Crystal & Space group & Functional & Density [g/cm³] & Decomposition energy ΔE$_{d}$ (compound minus competing phases) [meV per atom] & Cohesive energy (E$_{coh}$) [eV per atom] & experiment \\
\hline
AgGaNb2S5 & P21/m & r²SCAN+rVV10 & 5.05 & 36 & 4.90 & - \\
GeO$_{2}$ & C2/m, #12 & r²SCAN & 4.46 & 105 & 4.90 & GeO2 (amorphous): density 3600 kg/m³; GeO2 (phase not stated): cohesive energy 5.01 eV per atom (heats of formation) \\